Compound; Space group; System; Theory; Remark; Result
an extra Y atom in amorphous Ru50Ti50; -; relaxed from the largest voids, mean over sites; r2SCAN; "not checked against measurements; a learned potential made the glass; the glass settled further at some sites"; "solution energy (against bulk Y) 0.34 eV; solution energy at the easiest hop's saddle (against bulk Y) 2.00 eV"
Si; -; nearest-neighbor Ge_Si–Se_Si pair, charge +1, spin 1/2, about C3v symmetry, nucleus: Si with 4 Si at 2.35 to 2.36 Å, 9.96 Å from the atom with the most spin, mean of 3 alike; DD-PBE0 on HSE06 geometries; probably depends on the cell's size; net spin on the atom (in its Voronoi cell) 0.005 electrons
gaseous CoCp; -; name: (cyclopentadienyl)cobalt; binary-encounter-Bethe (BEB) theory on Hartree-Fock orbitals with an ωB97M-V threshold; not checked against measurements; "total electron-impact ionization cross section at 10 eV 1.09 Å²; total electron-impact ionization cross section at 12 eV 1.94 Å²"
third transition state in the aqueous cleavage of the Si-N bond of Si(NH2)(OH)2-NH2 (a cluster model of silicon nitride) by OH⁻ with N(CH3)4⁺; -; "3 further explicit waters, etchant at 1 mol/L, its parts already together, associative path; at this point: Si-N breaks and H transfer"; ωB97M-V/SMD//B3LYP-D4; -; "Si-N Wiberg bond order (bond to the leaving group) 0.17; intrinsic atomic orbital charge on the central Si 1.83 e; intrinsic atomic orbital charge on the leaving N -0.81 e"
β-Si3N4(0001) passivated by 6.0 NH2 and 6.0 NH per nm²; -; etch step (*N)2(*NH)Si(NH2) + HF(g) + MeOH(g) → (*N)2(*NH)SiF + CH3OH(g) + NH3(g) (HF replacing NH2, with MeOH as the proton's relay), 1.50 nm² cell; RPBE//r2SCAN+rVV10; r2SCAN+rVV10 missed its lab check on barriers; "transition-state energy (relative to the separated reactants) 0.66 eV; reverse barrier (from the adsorbed products) 1.73 eV"
bixbyite In2O3; Ia-3; Na on In's site, on the In site with 6 O neighbours at a mean 2.18 Å, net spin 1 μB at charge -1 and 0 μB at charge -2; HISS; "one charge is never the lowest (negative U); such values missed their lab check"; "relaxation energy (charge -1, from the geometry of charge -2) 1.18 eV; Huang Rhys factor (charge -1, from the geometry of charge -2) 39; effective phonon energy (charge -1, along the -1/-2 configuration coordinate) 27 meV; relaxation energy (charge -2, from the geometry of charge -1) 1.41 eV; Huang Rhys factor (charge -2, from the geometry of charge -1) 40; effective phonon energy (charge -2, along the -1/-2 configuration coordinate) 32 meV"
breakdown of Ru(CO)4* into Ru(CO)3* and CO* on an Ru(0001) surface carrying a preadsorbed H layer of 9.8 atoms per nm²; -; 1.02 nm² cell; rev-vdW-DF2; "this method missed its lab check on clean surfaces' barriers; a ligand is bound by another atom than usual; it may split as it lands"; activation barrier from the adsorbed reactant 0.16 eV
bare m-HfO2(-111) surface; -; "N atom (bonded to 2 C and Si, and to Hf of the surface; one of 2 alike) of intact adsorbed SiH(NMe2)3, coverage 0.76 per nm²"; HSE06 ΔSCF on r2SCAN+rVV10 geometries; not checked against measurements; core-level N 1s binding-energy shift (relative to N bonded to 2 C and Si in gaseous SiH(NMe2)3) 0.22 eV
reaction SiH2C(CH3)(NCH3)2* → Me-amd* + SiH2* on Ni/Si-terminated NiSi(010) (axes b < a < c); -; Me-amd: N,N'-dimethylacetamidinate; rev-vdW-DF2; not checked against measurements; reaction energy (each species adsorbed separately) -0.87 eV
OSiMe3- and OH-terminated amorphous SiO2 (2.1 and 2.1 per nm², respectively); -; "Br atom (bonded to Hf; Br-Hf 2.50 Å; one of 2 alike) of intact adsorbed HfBr4, coverage 0.69 per nm²"; HSE06 ΔSCF on r2SCAN+rVV10 geometries; "its lab check passed, but had no case like this; one small patch, and a learned potential made the glass; the surface is metastable, as it has a lower form"; core-level Br 3d5/2 binding energy (from the vacuum level of the adsorbate-free surface, calibrated to one measured line) 73.76 eV
amorphous GaZnO_x (Ga/Zn = 5/1); -; O atom (bonded to 3 Ga at 1.85 to 1.87 Å), defect-free, quenched sample 6; r2SCAN; "such values missed their lab check; a learned potential made the glass"; "quadrupole coupling C_Q of ¹⁷O 4.64 MHz; field-gradient asymmetry η 0.47"
Co; Fm-3m; free-standing 1.84 nm thick (110) film, 15 atomic layers; RPBE on rescaled PBEsol geometries; a lower magnetic state may have been missed; "largest atomic magnetic moment 1.86 μB; lowest atomic magnetic moment (negative if opposed to the largest) 1.67 μB; net sum of the atomic magnetic moments (per 15-atom cell) 25.80 μB"
In at the Σ13 (431)[-111] symmetric tilt grain boundary in bcc Mo; -; one solute atom per 1.01 nm²; RPBE; the same calculation in r2SCAN missed its lab check; segregation energy from a substitutional site in bulk Mo (negative if bound) (most stable site) -0.80 eV
Cu2Al3; P-3m1; Cl_i defect, having pushed one Cu off its site; RPBE; "not checked against measurements; a lower pair with a displaced host atom isn't counted"; "formation energy relative to that of Cl's most stable site (extreme Cu-rich limit, where a native defect costs no energy) 0.00 eV; formation energy relative to that of Cl's most stable site (extreme Al-rich limit, where a native defect costs no energy) 0.22 eV; formation energy relative to that of Cl's most stable site (chemical potentials midway between their two extremes) 0.06 eV"
gaseous MeSO3H; -; name: methanesulfonic acid; binary-encounter-Bethe (BEB) theory on G0W0 levels//ωB97X-D3(BJ); not checked against measurements; electron energy at the peak of the ionization cross section 91 eV
HfSSe (Se-Hf-S from the top) on ZrS2 in the AbC BcA stacking; -; sites lettered from the bottom, anions in capitals, strained to a common lattice; rev-vdW-DF2; not checked against measurements; "valence band maximum relative to the vacuum above -5.894 eV; conduction band minimum relative to the vacuum above -5.532 eV"